Computed values

With rev-vdW-DF2, we obtain for CH2CHCHC adsorbed on Ru/Si-terminated CsCl-type RuSi(110) a d(C_ads–Si_surf), shortest of 1.84 angstrom, a d(C_ads–Ru_surf), shortest of 2.06 angstrom, a d_max(C-C) within the adsorbate of 1.50 angstrom and a maximum C-H bond length within the adsorbate of 1.10 angstrom.